Calculated properties

GdKNaNbO$_{5}$ in P4/nmm, No. 129 was studied in r2SCAN, where its formation enthalpy equals -2.90 eV/atom.

The (110) surface of Ni3VS4 in P-43m (another cut, no spin) was studied in PBE, where its work function Φ equals 5.30 eV.

Within r2SCAN, YWO4Br in C2/m is found to have an average volume per atom of 17.9 Å^3/atom.

TiN: the TiN(001) surface with 1 C, 1 O and 2 H added, and 1 Ti removed, structure 714c7c was studied in r2SCAN, where its ΔE vs. initial structure equals -1.71 eV.

Within HSE06, IrSbTe in P2$_{1}$3, No. 198 is found to have a calculated band-gap energy of 1.23 eV.

Within r2SCAN, cubic perovskite F$_{3}$LiSr is found to have a net spin moment of 0.00 μ_B/atom.

RbCuTe in P63/mmc was studied in r²SCAN+rVV10, where its theoretical density equals 5.07 g/cm3, its ΔE vs. competing phases equals 11 meV atom⁻¹ and its energy of cohesion equals 3.17 eV/atom.

Within r2SCAN, the (10-10) surface of DyIr3B2 in P6/mmm is found to have an E$_{surf}$ of 2.32 J/m².

Te$_{3}$Zr$_{4}$ in C2/m, No. 12 was studied in r²SCAN+rVV10, where its calculated band-gap energy equals 0.00 eV.

Within r2SCAN, CaCdPt (101) in Pnma, No. 62 is found to have a work function Φ of 3.05 eV.

Within HSE06, O$_{6}$PbSn$_{2}$ in P4$_{2}$/mnm, No. 136 is found to have a calculated band-gap energy of 1.77 eV.

BeCd$_{4}$Te$_{5}$ in Imm2, No. 44 was studied in an optimally tuned hybrid (PBE-based, with a spin-orbit correction), where its calculated smallest vertical gap minus fundamental gap at the optimally tuned hybrid level equals 0.00 eV.

Within evGW0 from r²SCAN, LiO$_{2}$Sc in I4$_{1}$/amd, No. 141 is found to have an evGW0 direct band gap of 7.25 eV.

Within r2SCAN, CaPd3 in Pnma (no spin) is found to have a formation enthalpy of -0.45 eV/atom.

30 nm As-doped Si layer (1×10²¹ cm⁻³) on a substrate doped with B (1×10¹⁸ cm⁻³) after annealing at 1250 °C for 0.012 s with the interstitial concentration scaled by a factor of 2 was studied in VASP (LDA), where its junction movement during drive-in equals 4.89 nm, its resistance per square equals 178 Ω/sq, its dopant roll-off at the junction equals 0.637 nm/decade and its electrically active impurity concentration at the surface equals 25.1 10¹⁹ cm⁻³.

Rb2ThF6 in P-62m was studied in r2SCAN, where its net spin moment equals 0.00 μ_B/atom.